Simulation summary

Calculations on ordered Cd0.75Zn0.25Te (P3m1) with GLLB-SC yield a hole mass (harmonic mean over directions) of 0.240 m_e.
Calculations on GaAlN2 (P3m1) (+2.4% biaxial strain in the (0001) plane, other dimensions held) with revPBE+D3(BJ) yield a hole mass (harmonic mean over directions) of 0.558 m_e.
With PBE+D3(BJ), we obtain for ZrSnS2Se2 (P3m1) a hole mass (harmonic mean over directions) of 0.333 m_e.
With GGA-PBE, we obtain for AlIn2Cu3O6 (C2/m) (+1% isotropic strain within the (001) plane) (remark: doubtful) a hole mass (harmonic mean over directions) of 2.744 m_e.
With GGA-PBEsol, we obtain for KAs4O6I (P6/mmm) (+0.5% isotropic strain within the (0001) plane) a hole mass (harmonic mean over directions) of 0.843 m_e, an energy relative to the unstrained cell of 0.468 meV/atom and a mean in-plane stress, positive in tension of 0.936 GPa.
With AM05, we obtain for GeSc2SeTe3 (Imm2) (remark: doubtful: the gap is so narrow that the bands may be inverted) a hole mass (harmonic mean over directions) of 0.397 m_e.
Calculations on ordered Mg0.25Zn0.75O (P3m1) (+2% strain applied along the [0001] axis) with GLLB-SC yield a hole mass (harmonic mean over directions) of 0.882 m_e.
Calculations on ordered GaP0.2As0.8 (I-4m2) with LAK yield a hole mass (harmonic mean over directions) of 0.154 m_e.
Calculations on InAl2P2As (Imm2) (on the lattice of GaAl2P2As) with r²SCAN (remark: doubtful) yield a hole mass (harmonic mean over directions) of 0.524 m_e.
Calculations on MgPbLi2P2O8 (P-3) (+1.6% strain applied along the [11-20] axis) with GGA-PBE (remark: doubtful) yield a hole mass (harmonic mean over directions) of 4.175 m_e.
With GFN1-xTB (tight binding), we obtain for ordered WS0.5Se1.5 (P3m1) (-1.2% isotropic strain within the (0001) plane) (remark: doubtful: it relaxed to a cell whose proportions differ from the given one's by over 8%) a hole mass (harmonic mean over directions) of 0.861 m_e, an energy relative to the unstrained cell of 3.595 meV/atom and a mean in-plane stress, positive in tension of -2.675 GPa.
Calculations on MgZnTe2 (P3m1) (-2.4% biaxial strain in the (0001) plane) with GGA-PBEsol yield a hole mass (harmonic mean over directions) of 0.307 m_e, an energy relative to the unstrained cell of 9.802 meV/atom and a mean in-plane stress, positive in tension of -2.032 GPa.
Calculations on TiSnSr2O6 (Fm-3m) with GGA-PBEsol (remark: doubtful) yield a hole mass (harmonic mean over directions) of 1.076 m_e.
Calculations on Zn4S3Se (P3m1) (+2% uniaxial strain along [11-20]) with GGA-PBE yield a hole mass (harmonic mean over directions) of 0.382 m_e.
With GLLB-SC, we obtain for Ge2Si (I-4m2) (-1% isotropic strain within the (110) plane) a hole mass (harmonic mean over directions) of 0.134 m_e.
Calculations on TiO2 (P3121) (-0.5% uniaxial strain along [0001]) with WC (remark: doubtful) yield a hole mass (harmonic mean over directions) of 1.624 m_e. As measured, unstrained TiO2 (anatase, I41/amd) has a hole mass of 0.8 m_e (298 K).